Computed values

polar orthorhombic (Pca21) Hf0.5Zr0.5O2 with Ge on 6.25% of the cation sites, (111) film at 0% biaxial strain, one quasi-random Hf15Zr15Ge2O64 cell, uniform polarization reversal through the tetragonal structure by HSE06 on r2SCAN+rVV10 geometries => calculated energy gap (at the transition state) 5.7 eV
the asymmetric 52.2° grain boundary (3 -4 0)/(2 -11 10) (Σ75) in CsCl-type RhAl by RPBE (remark: not checked against measurements) => excess energy of the grain boundary per unit area 1.45 J m-2
surface reaction hfac(ads) + H2O(ads) → Hhfac(ads) + OH(ads) on Ir(111), Hhfac: hexafluoroacetylacetone (enol), hfac: hexafluoroacetylacetonate by harmonic transition-state theory on RPBE//rev-vdW-DF2 (remark: a lower minimum lies just before the saddle) => 200 °C forward rate constant per site at unit coverages, log10(k/s⁻¹) 8.2, 300 °C forward rate constant per site at unit coverages, log10(k/s⁻¹) 8.8, 400 °C forward rate constant per site at unit coverages, log10(k/s⁻¹) 9.2
Si(111), each top Si atom capped by one H, after adsorption of 1.7 H nm⁻², 1.15 nm² cell by HSE06//r2SCAN+rVV10 (remark: a rebuilt layer, which a real surface needn't reach; r2SCAN+rVV10 missed its lab check on level shifts) => valence band edge of the slab, referenced to the vacuum level -5.31 eV, E_CBM − E_vac of the slab -3.53 eV
slab of Pca2_1 ZrO2(111) in contact on both sides with the Si face of short-circuited CoSi2(111) electrodes, 6 cation planes thick, fluorite-type CoSi2 strained to fit the film, abrupt single-domain model, polarization counted from cubic fluorite by r2SCAN+rVV10 (remark: this method missed its lab check; includes any change in the interface's bonding) => Φ_n(P away from electrode) − Φ_n(P toward electrode) -0.07 eV, change in electron Schottky barrier height on polarization reversal, scaled to a thick film (P away from minus toward the electrode) -0.07 eV, screening length λ_eff -0.010 Å
OH-terminated m-HfO2(001) (7.6 bridging OH nm⁻²), Hf atom (in C8H25HfN4; bonded to 4 N, and to 2 O of the surface) of reacted Hf(NMe2)4 (turned into C8H25HfN4 (with H from the slab, on Hf and O)), coverage 0.95 per nm² by r2SCAN on r2SCAN+rVV10 geometries (remark: other products may be lower) => ground-state partial charge on Hf from Bader analysis 2.50 e, Bader charge on core-ionised Hf, counting the hole's positive charge 2.52 e, ΔN_Bader of the adsorbate (core-hole state minus ground state, overestimates charge transfer) 0.25
the reaction Ru(CH2CHCH2)(CH2CCH2)(cod)* → Ru(CH2CHCH2)(cod)* + CH2CCH2* on Ru(0001), cod: 1,5-cyclooctadiene by harmonic transition-state theory on rev-vdW-DF2 (remark: this method missed its lab check on barriers; a bond is so stretched that an adsorbate may be little more than its pieces; the barrier may be far too high, as the path may not begin at the reactant's lowest pose) => log10 of the forward rate constant in s⁻¹ at 200 °C 7.4, log10 of the forward rate constant in s⁻¹ at 300 °C 8.4, log10 of the forward rate constant in s⁻¹ at 400 °C 9.1
a-InGaZnO (In:Ga:Zn = 2:1:3), O atom (bonded to 1 In and 3 Zn; 3.46 Å from the defect) at interstitial H (charge +1; as a hydroxyl; nearest metals Zn at 2.5 Å, In at 2.7 Å, In at 2.7 Å, In at 2.7 Å and Zn at 2.9 Å) by LAK on r2SCAN geometries (remark: such values missed their lab check; a learned potential made the glass; includes a lasting rearrangement of the glass) => electric quadrupole coupling constant C_Q of the O-17 nucleus -2.51 MHz